Q: What does r2SCAN+rVV10 give for SiF<sub>2</sub>(ads) on TiN(111) with NH termination, one NH on every next nitrogen lattice site (associative (non-dissociative) adsorption at 1.08 nm⁻²) (remark: an idealized termination)?
A: The shortest bond from adsorbate Si to surface N is 1.71 Å, the N-H(surf)···F hydrogen bond length (shortest, H···F) is 2.04 Å and the largest change in Si-F bond length on adsorption is 0.004 Å.